Compound; System; Theory; Remark; log10 of the equilibrium site occupancy (fraction of sites) by the intact molecule at 250 °C, neglecting reactions
methylated amorphous SiO2 with 2.8 Si-CH3/nm² and 1.4 OH/nm² (model of SiOCH); "tricarbonyl(trimethylenemethane)ruthenium adsorbed on a full inhibitor layer of octylphosphonic acid (bound by OctPO3H2 + OH* → PC8H18O3* + H2O; 0.7 per nm²), 1.45 nm² cell, gas at 10 Pa"; transition-state theory on rev-vdW-DF2//r2SCAN+rVV10; "not checked against measurements; one patch of a glass that a learned potential made; the slab may have a lower form; with estimated vibrations"; -9.0